Computed values

compound & symmetry & case & theory & remark & result \\
\hline
GeN₄Si₂ & No. 11 & (010) facet, thickness t = 7.5 Å & rVV10 & doubtful: it includes the strain energy of another functional's geometry & surface energy 2.59 J/m2 \\
ordered Mg₀.₅Zn₀.₅O & No. 5 & Ga_Zn (site 3 of 3), 1 out of 9 & DFT (LDA) & doubtful: it includes the strain energy of another functional's geometry & substitution energy 0.24 eV \\
ordered Ga₀.₅Al₀.₅Sb & No. 160 & (112̄0) facet, thickness t = 8.7 Å & DFT-PBEsol & - & surface energy 0.59 J/m2 \\
Mg3B2O6 & Pnnm & neutral H interstitial, 44-atom cell & DFT-PBEsol & - & calculated widest gap near the Fermi level 3.026 eV; calculated gap between filled and empty levels 0.877 eV \\